First-principles data

Crystal, Symmetry, Case, Functional, Layer spacing in the crystal [Å], Shortest contact between layers [Å]
Ba4PdAg, "C2/c, no. 15", -, r2SCAN+rVV10, 9.13, 4.58
C2H6CsF2Ga, "C2/c, no. 15", -, r2SCAN+rVV10, 8.83, 2.45
BaSr3Ir, "Cmc21, no. 36", -, r2SCAN+rVV10, 7.51, 4.42
V3SeBr7, "Cm, no. 8", -, r2SCAN+U+rVV10, 6.07, 3.79
NbTe5, "Cmcm, no. 63", -, r2SCAN+rVV10, 7.26, 4.15
AlO(OH), Cmc21, -, r2SCAN+rVV10, 5.99, 1.65
As3Se4, C2/m, -, r2SCAN+rVV10, 12.36, 3.56
C6H6LiNO4, P21/c, -, r2SCAN+rVV10, 8.54, 1.75
SrCa3Pt, "Pmn21, no. 31", -, r2SCAN+rVV10, 7.04, 4.05
CuC3N3H4Cl, "P-1, no. 2", -, r2SCAN+rVV10, 3.59, 2.55
Co3IrSe8, "C2/m, no. 12", -, r2SCAN+rVV10, 5.14, 3.22
MgGeF4, C2, -, r2SCAN+rVV10, 6.30, 2.84
Zr2GaTe, "Cmcm, no. 63", -, r2SCAN+rVV10, 12.14, 3.92
Rh2ZrTe3, "P21/m, no. 11", -, r2SCAN+rVV10, 6.44, 3.53
C14H12F2MgO6, "P21/c, no. 14", -, r2SCAN+rVV10, 14.51, 2.40
Ba2NiGa, "R3m, no. 160", -, r2SCAN+rVV10, 8.65, 4.92
CoFeS2, "Aem2, no. 39", -, r2SCAN+rVV10, 5.04, 3.59
C17H17NO4Zn, "C2, no. 5", -, r2SCAN+rVV10, 16.38, 2.25
Na2LiFeN2, "Ibam, no. 72", -, r2SCAN+rVV10, 8.21, 4.25
PdInBi, Cmcm, -, r2SCAN+rVV10, 9.43, 3.72
NbPd2Te3, "P21/m, no. 11", -, r2SCAN+rVV10, 6.85, 3.69
DyCl3, "Cmcm, no. 63", -, r2SCAN+rVV10, 5.88, 3.65
NbNiTe5, "Cmcm, no. 63", -, r2SCAN+rVV10, 6.69, 3.91
Sr2LaIr, "Amm2, no. 38", -, r2SCAN+rVV10, 8.93, 4.37
NiPdTaTe3, "P21/m, no. 11", -, r2SCAN+rVV10, 6.96, 3.90
NbSe2S, P21/m, -, r2SCAN+rVV10, 9.19, 3.83
Ti4CTe5, "C2/m, no. 12", -, r2SCAN+rVV10, 8.48, 3.61
Sr3Rh, "Cmcm, no. 63", -, r2SCAN+rVV10, 6.88, 4.32
Ba2O, "P4/nmm, no. 129", -, r2SCAN+rVV10, 9.49, 4.63
TaNiTe2, "P21/c, no. 14", -, r2SCAN+rVV10, 7.37, 3.92
NbSe2, "P63/mmc, no. 194", layer: kind 1 of 2, r2SCAN+rVV10, 6.30, 3.60
CaSeO4·2H2O, "C2/c, no. 15", -, r2SCAN+rVV10, 7.69, 1.79